{"formula": "GeTiO3", "sg": "Amm2", "xc": "r²SCAN", "lattice constant a [Å]": 3.769, "lattice constant b [Å]": 5.537, "lattice constant c [Å]": 5.831, "density [g/cm³]": 4.598, "mean distance to the nearest neighbour [Å]": 1.846}
{"formula": "monoclinic Na₃HF₂", "sg": "C2/m", "case": "uniaxially strained by +1.6% along [100]", "xc": "PBE", "lattice constant a [Å]": 10.77, "lattice constant b [Å]": 4.713, "lattice constant c [Å]": 6.688, "density [g/cm³]": 2.233, "mean distance to the nearest neighbour [Å]": 2.352, "shortest distance from F to its first shell of neighbours [Å]": 2.346}
{"formula": "half-Heusler LiZnP", "xc": "PBEsol", "lattice constant a [Å]": 5.674, "density [g/cm³]": 3.756, "mean distance to the nearest neighbour [Å]": 2.457, "shortest distance from Zn to its first shell of neighbours [Å]": 2.457, "longest distance from Zn to its first shell of neighbours [Å]": 2.457, "expt.": "a = 5.755 Å (MgAgAs type)"}
{"formula": "rhombohedral Hg₅Sb", "sg": "R32", "xc": "PBEsol", "lattice constant a [Å]": 5.747, "lattice constant c [Å]": 15.15, "density [g/cm³]": 12.93, "mean distance to the nearest neighbour [Å]": 3.158}
{"formula": "In₂PBr", "case": "isolated sheet", "xc": "PBEsol", "lattice constant a [Å]": 3.806, "lattice constant b [Å]": 5.471, "mean distance to the nearest neighbour [Å]": 2.649, "height between the outermost atoms [Å]": 9.393}
{"formula": "orthorhombic RuPd₂Co₃Si₃", "sg": "Amm2", "xc": "PBEsol", "lattice constant a [Å]": 3.656, "lattice constant b [Å]": 10.02, "lattice constant c [Å]": 5.938, "density [g/cm³]": 8.778, "mean distance to the nearest neighbour [Å]": 2.308, "shortest distance from Ru to its first shell of neighbours [Å]": 2.381}
{"formula": "orthorhombic SnSi₃Ge₄", "sg": "Amm2", "case": "uniaxially strained by -1.2% along [010]", "xc": "PBEsol", "lattice constant a [Å]": 4.024, "lattice constant b [Å]": 7.958, "lattice constant c [Å]": 11.44, "density [g/cm³]": 4.473, "mean distance to the nearest neighbour [Å]": 2.422, "shortest distance from Ge to its first shell of neighbours [Å]": 2.375}
{"formula": "monoclinic IrNi₃Ge₂Si₂", "sg": "Pm", "case": "(001) in-plane biaxial strain of +3%", "xc": "PBEsol", "lattice constant a [Å]": 5.461, "lattice constant b [Å]": 3.494, "lattice constant c [Å]": 5.641, "density [g/cm³]": 8.790, "mean distance to the nearest neighbour [Å]": 2.344, "shortest distance from Ge to its first shell of neighbours [Å]": 2.386}
{"formula": "orthorhombic PtCu₃Al₈", "sg": "C222", "xc": "PBEsol", "lattice constant a [Å]": 4.907, "lattice constant b [Å]": 8.483, "lattice constant c [Å]": 8.593, "density [g/cm³]": 5.585, "mean distance to the nearest neighbour [Å]": 2.532, "shortest distance from Cu to its first shell of neighbours [Å]": 2.454}
{"formula": "4H-SiC", "case": "(0001) in-plane biaxial strain of +0.8%", "xc": "PBE", "lattice constant a [Å]": 3.119, "lattice constant c [Å]": 10.11, "density [g/cm³]": 3.126, "mean distance to the nearest neighbour [Å]": 1.903, "shortest distance from Si to its first shell of neighbours [Å]": 1.900, "longest distance from Si to its first shell of neighbours [Å]": 1.907, "expt.": "unstrained SiC (4H, P63mc): a = 3.08 Å (may contain about 1 at% Al, X-ray diffraction), density 3.21 g/cm³"}
{"formula": "tetragonal Au₄NCl", "sg": "I4̄m2", "xc": "r²SCAN", "lattice constant a [Å]": 7.088, "lattice constant c [Å]": 4.437, "density [g/cm³]": 12.47, "mean distance to the nearest neighbour [Å]": 2.211}
{"formula": "In3GaO6", "sg": "R3", "case": "-1.2% biaxial strain in the (0001) plane", "xc": "PBE", "lattice constant a [Å]": 5.383, "lattice constant c [Å]": 14.60, "density [g/cm³]": 6.938, "mean distance to the nearest neighbour [Å]": 2.063, "shortest distance from O to its first shell of neighbours [Å]": 1.982, "longest distance from O to its first shell of neighbours [Å]": 2.300}